Simulation summary

r2SCAN ΔSCF on r2SCAN+rVV10 geometries gives a Ru atom (in C8H10O2Ru; bonded to 6 C, and to 3 Mo of the surface) of the adsorbed product of the step Ru(dmbd)(CO)3 → Ru(dmbd)(CO)2* + CO* (dmbd = 2,3-dimethylbutadiene) on bare Mo(110) (coverage 0.89 per nm²) (remark: its lab check passed, but had no case like this; its calibration, in a metal, may not carry over; the product may have lower forms; less sure for a transition metal in a compound) a core-level Ru 3d5/2 binding energy (from the Fermi level, calibrated to one measured line) of 280.27 eV. r2SCAN + T-matrix and Boltzmann transport predicts that Si on Zn's site in ZnInGaO4 in R3m (ordered model, charge +2, no free-carrier scattering, 1e20 defects/cm³, 300 K, relaxation-time approximation) (remark: this method missed its lab check on dopants that give free carriers; the defect's scattering is probably a little low; the real, disordered material conducts heat much less well) has a phonon frequency (below which 50% of the heat is carried) of 1.3 THz and a phonon mean free path (below which 50% of the heat is carried) of 250 nm. LAK + Boltzmann transport with a constant mean free path predicts that LaIr2Ge2 in P4/nmm, #129 (structure optimized with r2SCAN) (remark: not checked against measurements) has a transverse orbital magnetoresistance Δρ/ρ (averaged over three axes, with field times mean free path at 100 T nm) of 0.88 %, a transverse orbital magnetoresistance Δρ/ρ (averaged over three axes, with field times mean free path at 1000 T nm) of 39 %, a longitudinal orbital magnetoresistance Δρ/ρ (averaged over three axes, with field times mean free path at 100 T nm) of 0.26 % and a longitudinal orbital magnetoresistance Δρ/ρ (averaged over three axes, with field times mean free path at 1000 T nm) of 5.5 %. transition-state theory on r2SCAN+rVV10 predicts that the reaction OH* + H2 → H* + H2O on model native oxide of W: a-WO3, 4.1 OH nm⁻² (cell footprint 1.46 nm², gas pressure set to 10 Pa) (remark: this method missed its lab check on barriers; an upper limit; from a constrained structure, not a true saddle; one patch of a glass that a learned potential made; with estimated vibrations) has a log10 of the net rate per site in s⁻¹, ignoring competing reactions (150 °C) of -15.3, a log10 of the net rate per site in s⁻¹, ignoring competing reactions (250 °C) of -11.6, a log10 of the net rate per site in s⁻¹, ignoring competing reactions (350 °C) of -9.1 and a log10 of the net rate per site in s⁻¹, ignoring competing reactions (450 °C) of -7.3. r2SCAN ΔSCF on r2SCAN+rVV10 geometries gives a C atom (in C11H24N3Zr, which has no bond to the surface; bonded to 3 H and N; C-N 1.44 Å) of reacted ZrCp(NMe2)3 (turned into C11H24N3Zr (with H from the slab, with no bond to the surface)) on ruthenium (0001) bearing a complete H adlayer in the fcc positions (at a coverage of 0.99/nm²) (remark: not checked against measurements; other products may be lower; the hole is probably overscreened in this small cell; a charge-transfer final state, so the main line may lie higher) a core-level C 1s binding-energy shift (relative to C bonded to 3 H and N in gaseous ZrCp(NMe2)3, after adding the adsorbate-free surface's work function) of 0.63 eV and a final-state (screening) part of the C 1s shift (relative to C bonded to 3 H and N in gaseous ZrCp(NMe2)3, after adding the adsorbate-free surface's work function) of -1.35 eV. GGA-PBEsol gives SnS-structured monolayer SnSe (with +4% strain applied along zigzag at constant armchair lattice parameter, initialized polar and then relaxed) (remark: not checked against measurements; the polar form is unstable; another form is lower than the polar one) a 2D stress along the armchair axis (positive if tensile) of 0.83 N/m and a 2D stress along the zigzag axis (positive if tensile) of 1.81 N/m. r²SCAN predicts that Li2AgSn in F-43m, #216 (remark: not checked against measurements) has a share of the Fermi surface area (open sheets) of 92 % and a share of the Fermi surface area (closed hole pockets) of 8 %. rev-vdW-DF2 predicts that SiF2CH3 adsorbed on the Si-terminated CoSi2(111) surface has a net Bader charge on the adsorbate of -0.04 e, a work function change on adsorption (one adsorbate per 1.12 nm²) of 0.19 eV and a highest harmonic wavenumber of the adsorbate of 3028 cm-1. HISS + one-dimensional multiphonon theory with HSE06 coupling gives a Cr substitutional on Hf (Cr_Hf) in monoclinic HfO2 (μ_tot(q = +2) = 2 μB, μ_tot(q = +1) = 1 μB) (remark: the same atoms are lower as another defect; the host also self-traps holes; such values missed their lab check badly, and real capture can be far faster) a direct multiphonon capture cross-section at 300 K (hole capture at charge +1) of 2.2e-18 cm². LC-ωPBE-D3(BJ)/SMD//B3LYP-D4 predicts that the cleavage of the Si–O bond by H3PO4 in water for the SiF3-OSi(OH)2F cluster model of SiO2 (1 M etchant, 3 more waters treated explicitly, associative channel) (remark: this method missed its lab check; in ωB97M-V/SMD it lies below a neighboring minimum, so is no barrier from that side) has a Gibbs energy of the third transition state relative to the separated reactants (H transfer, 25 °C) of 21.8 kJ/mol. r²SCAN gives ZnO in P63mc, #186 (wurtzite phase, under uniaxial tensile stress in the [10-10] direction) a volume change (at 1% tensile strain) of 0.3 %, a volume change (at 2.5% tensile strain) of 0.6 %, a volume change (at 5% tensile strain) of 1.1 %, a volume change (at 7.5% tensile strain) of 1.5 %, a volume change (at 10% tensile strain) of 1.8 % and a volume change (at 12.5% tensile strain) of 1.8 %. PBEsol ΔSCF on r2SCAN geometries predicts that antisite In on the As sublattice (In_As) in CuAu-type InGaAs2 (In and Ga in alternate (001) planes (the real alloy is mostly random), charge 0, atom: Ga with 3 As at 2.46 to 2.48 Å and 1 In at 2.53 Å, 2.5 Å from the defect) (remark: such values missed their lab check, which had only other elements; one k-point can split like atoms by about 0.3 eV) has a core-level Ga 2p binding-energy shift (relative to the perfect crystal) of -0.47 eV. scalar-relativistic MP2 gives an isolated Mg⁰–Sn⁰ atom pair (most stable electronic state found, E = 0 for the dissociated atoms) (remark: not checked against measurements) an interaction energy (0.5 Å apart) of 1144.8 eV, an interaction energy (0.6 Å apart) of 659.7 eV, an interaction energy (0.7 Å apart) of 409.3 eV, an interaction energy (0.9 Å apart) of 165.6 eV, an interaction energy (1 Å apart) of 104.5 eV and an interaction energy (1.1 Å apart) of 67.57 eV. RPBE//PBE0-D3(BJ) gives the gas-phase reaction Al(CH3CH(CH2)CH3)2I → Al(CH3CH(CH2)CH3)(CH3)I + CH3CHCH2 (remark: the same calculation in ωB97M-V missed its lab check on main-group barriers) an activation enthalpy at 298 K (one step) of 135.8 kJ/mol. GGA-PBEsol predicts that the band of the bend of NH bonded to two Si (one mode per cell) at the reacting site before the step N-MoF5* + N2H4 → N-MoF4(NHNH2)* + HF (earlier: MoF6 binds at N-H and loses F as HF; one surface proton had also moved) on β-Si3N4(0001) surface terminated with 6.0 NH2 and 6.0 NH per nm² (cell covering 1.5 square nanometres) (remark: not checked against measurements; rough, from few k-points) has an infrared intensity (per cell, summed over both in-plane directions) of 210 km/mol. r2SCAN+rVV10 predicts that a free-standing (-101) film of 8 cation layers cut from monoclinic (P21/c) ZrO2 (at +3% biaxial strain, bare) (remark: not checked against measurements) has a surface energy (mean of both faces, relative to the equally strained crystal) of 1.5 J/m2, an energy relative to the bulk monoclinic (P21/c) phase without strain of 503.1 meV per cation, an energy of the equally strained crystal that it was cut from relative to the bulk monoclinic (P21/c) phase without strain of 69.5 meV per cation and a magnitude of the difference between its faces' vacuum levels of 0.00 eV. HSE gives a dangling bond of N3≡Ga• type near the SiO2 interface with both polar faces of GaN (0.7 Å into the GaN from interface 1, the Ga face, (0001), of GaN against SiO2, total charge 0, reaction: Ga-H + HF → Ga-F + H2) (remark: one path at one site in one model; the H2 is bound to the site; an end point may not be fully relaxed; the path dips below its end; not checked against measurements) an energy of the final state relative to the neutral passivated site alone and HF in the gas of -0.60 eV. r2SCAN+rVV10 gives polar orthorhombic (Pca21) ZrO2 with Sr on 3.12% of the cation sites and compensating vacancies on 1.56% of the O sites ((001) film at -3% biaxial strain, one quasi-random Zr31SrO63 cell, single domain, axis 1 the long one and 3 along the polarization as counted from fluorite) (remark: not checked against measurements) an elastic constant C44 of 90 GPa, an elastic constant C55 of 96 GPa and an elastic constant C66 of 137 GPa. LAK on r2SCAN geometries predicts that an In atom (bonded to 4 O; to 5 O without the defect; 3.95 Å from the defect) at interstitial H (charge -1; as H on metal; nearest metals Zn at 1.6 Å, In at 2.1 Å, Zn at 2.5 Å, Ga at 2.5 Å and Zn at 3.2 Å) in amorphous multicomponent oxide with In, Ga and Zn cations in a mole ratio of 2:1:2 (remark: such values missed their lab check, which had only other elements; a learned potential made the glass; usually not the lowest form at this charge; includes a lasting rearrangement of the glass) has a quadrupole coupling C_Q of ¹¹⁵In of 261 MHz. scalar-relativistic Hartree-Fock gives an isolated pair of neutral H and Y atoms (lowest electronic state found, spin-unrestricted) (remark: unlike r2SCAN's) a net number of unpaired spins (0.3 Å apart) of 2, a net number of unpaired spins (0.45 Å apart) of 0.00 and a net number of unpaired spins (0.5 Å apart) of 0.00. GGA-PBEsol gives 6-atom tantalum cluster on the (0001) surface of titanium (most favorable adsorption geometry found, cluster unreacted with the surface) (remark: the same calculation in r2SCAN+rVV10 missed its lab check; the program warned about an electronic state; the slab's magnetism may be an artefact) a binding energy per atom against isolated adatoms (positive if bound) of 1.20 eV, an energy to detach one atom as an isolated adatom of 1.41 eV, an energy per atom relative to the bulk metal of 0.87 eV, a binding energy per atom against free atoms (positive if bound) of 8.06 eV, an energy to split into adsorbed clusters of 4 and 2 atoms of 1.63 eV and an energy to split into adsorbed clusters of 3 and 3 atoms of 0.82 eV. ωB97M-V//PBE0-D3(BJ) gives the gas-phase reaction WCl(NMe2)5 → WCl(NMe2)4 + NMe2 (remark: not checked against measurements) a bond dissociation enthalpy at 298 K of 168.6 kJ/mol, a Gibbs energy of reaction at 298 K and 1 bar of 102 kJ/mol, a Gibbs energy of reaction at 500 K and 1 bar of 58 kJ/mol and a Gibbs energy of reaction at 700 K and 1 bar of 15 kJ/mol. B3LYP-D4/C-PCM gives Si-Si bond cleavage in SiH2(SiH3)-SiH3 (a cluster model of silicon) by H2F3⁻ in aqueous solution (1 M etchant, 3 more waters treated explicitly, associative channel) (remark: this method missed its lab check) a Gibbs energy rise at 25 °C (between the two points that set ωB97M-V's barrier) of 119.5 kJ/mol. HSE06 + Boltzmann transport with a constant mean free path predicts that Ca2Pd3Sb4 in I4/mmm, #139 (structure optimized with r2SCAN) (remark: not checked against measurements) has a transverse orbital magnetoresistance Δρ/ρ (averaged over three axes, with field times mean free path at 100 T nm) of 4.9 %, a transverse orbital magnetoresistance Δρ/ρ (averaged over three axes, with field times mean free path at 1000 T nm) of 110 %, a longitudinal orbital magnetoresistance Δρ/ρ (averaged over three axes, with field times mean free path at 100 T nm) of 1.8 % and a longitudinal orbital magnetoresistance Δρ/ρ (averaged over three axes, with field times mean free path at 1000 T nm) of 20 %.